Relaxed structures from a DFT study of atomic Cl adsorbed on Al/Co-terminated CoAl(110) precovered with 14.3 Al per nm²

They can include metastable forms and reference structures, such as a clean host or a free molecule. Learned potentials proposed many of the starting structures, and made any amorphous part.

A slab (Al45ClCo32), relaxed in rev-vdW-DF2 with the first 32 atoms held:
78
Lattice="9.8332 0 0 -3.2777 9.2708 0 0 0 25" pbc="T T F"
Al 0 0 6
Co 2.458 0 6
Al 4.917 0 6
Co 7.375 0 6
Co -0.819 2.318 6
Al 1.639 2.318 6
Co 4.097 2.318 6
Al 6.555 2.318 6
Al -1.639 4.635 6
Co 0.819 4.635 6
Al 3.278 4.635 6
Co 5.736 4.635 6
Co -2.458 6.953 6
Al 0 6.953 6
Co 2.458 6.953 6
Al 4.917 6.953 6
Co 0.819 1.159 8.007
Al 3.278 1.159 8.007
Co 5.736 1.159 8.007
Al 8.194 1.159 8.007
Al 0 3.477 8.007
Co 2.458 3.477 8.007
Al 4.917 3.477 8.007
Co 7.375 3.477 8.007
Co -0.819 5.794 8.007
Al 1.639 5.794 8.007
Co 4.097 5.794 8.007
Al 6.555 5.794 8.007
Al -1.639 8.112 8.007
Co 0.819 8.112 8.007
Al 3.278 8.112 8.007
Co 5.736 8.112 8.007
Co -0.82 2.318 9.98
Al 1.642 2.313 10.014
Co 4.097 2.318 10.012
Al 6.552 2.323 10.014
Co 0.817 4.641 10.001
Al 3.277 4.637 10.024
Co 5.733 4.64 10.011
Al 8.185 4.639 10.016
Co -2.458 6.953 10.016
Al -0.002 6.956 10.024
Co 2.458 6.953 10.011
Al 4.919 6.95 10.024
Al -3.268 9.267 10.016
Co -0.817 9.266 10.01
Al 1.64 9.269 10.024
Co 4.099 9.266 10.001
Co 0.843 1.14 12.047
Al 3.278 1.154 12.023
Al 8.211 1.176 11.958
Al -0.017 3.46 11.958
Al 4.916 3.481 12.023
Co 7.351 3.495 12.048
Al 1.629 5.801 12.027
Al 3.288 8.105 12.027
Co 5.749 1.166 12.052
Co 2.445 3.47 12.051
Co -0.819 5.783 12.059
Co 4.105 5.792 12.058
Al 6.569 5.808 12.055
Al -1.652 8.099 12.055
Co 0.811 8.114 12.058
Co 5.736 8.124 12.059
Al 3.111 4.683 14.034
Al 1.806 9.222 14.034
Al 9.607 0.143 14.062
Al 6.822 2.119 14.062
Al 1.374 2.515 14.062
Al -1.413 4.493 14.062
Al -0.033 6.874 14.078
Al 4.95 7.033 14.078
Al 2.409 0.067 14.601
Al 4.098 2.317 14.6
Al 5.785 4.568 14.6
Al 2.459 6.953 15.045
Al -0.818 2.319 15.594
Cl -0.819 2.317 17.728

A slab (Al45ClCo32), relaxed in rev-vdW-DF2 with the first 32 atoms held:
78
Lattice="9.8332 0 0 -3.2777 9.2708 0 0 0 25" pbc="T T F"
Al 0 0 6
Co 2.458 0 6
Al 4.917 0 6
Co 7.375 0 6
Co -0.819 2.318 6
Al 1.639 2.318 6
Co 4.097 2.318 6
Al 6.555 2.318 6
Al -1.639 4.635 6
Co 0.819 4.635 6
Al 3.278 4.635 6
Co 5.736 4.635 6
Co -2.458 6.953 6
Al 0 6.953 6
Co 2.458 6.953 6
Al 4.917 6.953 6
Co 0.819 1.159 8.007
Al 3.278 1.159 8.007
Co 5.736 1.159 8.007
Al 8.194 1.159 8.007
Al 0 3.477 8.007
Co 2.458 3.477 8.007
Al 4.917 3.477 8.007
Co 7.375 3.477 8.007
Co -0.819 5.794 8.007
Al 1.639 5.794 8.007
Co 4.097 5.794 8.007
Al 6.555 5.794 8.007
Al -1.639 8.112 8.007
Co 0.819 8.112 8.007
Al 3.278 8.112 8.007
Co 5.736 8.112 8.007
Al 0.005 0.001 10.018
Co 2.459 0.001 10.012
Co -0.82 2.318 10.014
Al 1.633 2.312 10.01
Co 4.097 2.318 9.999
Al 6.561 2.323 10.01
Co 0.813 4.64 10.005
Al 3.281 4.642 10.01
Co 5.735 4.634 10.012
Al 8.189 4.634 10.019
Al 4.917 6.948 10.019
Co -2.458 6.953 10.011
Al 0 6.958 10.018
Co 2.458 6.953 10.014
Al 1.636 9.264 10.01
Co 4.104 9.266 10.005
Co 5.755 1.145 11.983
Al 3.29 1.176 12.033
Al 8.202 1.154 12.036
Al -0.008 3.482 12.037
Co 2.439 3.489 11.983
Al 4.904 3.459 12.033
Co -0.826 5.799 12.038
Al 1.632 5.8 12.036
Al 6.559 5.799 12.041
Al -1.641 8.108 12.041
Al 3.285 8.106 12.037
Co 5.743 8.108 12.038
Co 0.832 1.153 12.058
Co 7.361 3.482 12.06
Co 4.107 5.783 12.06
Co 0.81 8.122 12.058
Al 5.033 0.041 14.015
Al 6.555 2.19 14.016
Al 1.639 2.441 14.015
Al 3.158 4.593 14.016
Al -1.559 4.683 14.059
Al -0.014 6.864 14.059
Al 4.935 7.044 14.059
Al 6.476 9.228 14.059
Al 2.466 0.011 14.716
Al 5.726 4.622 14.708
Al -0.821 2.32 14.924
Al 2.461 6.953 14.924
Al 4.097 2.318 15.366
Cl 4.096 2.315 17.515
